First-principles data

- Rh(cod)Cp adsorbed on Rh(211) precovered with 11.2 H per nm², 1.78 nm² cell, cod: 1,5-cyclooctadiene: rev-vdW-DF2 nearest-neighbour distance from adsorbate Rh to surface Rh 2.66 Å, d(C_ads–Rh_surf), shortest 2.18 Å, longest Rh-C bond length in the adsorbate 2.20 Å, longest C-C bond length in the adsorbate 1.55 Å